First-principles data

Compound, Space group, Functional, Energy of mixing from AgInTe2 and AgInSe2 in the P-4m2 structure [meV/atom]
AgInTeSe, Pmm2, AM05, 12.43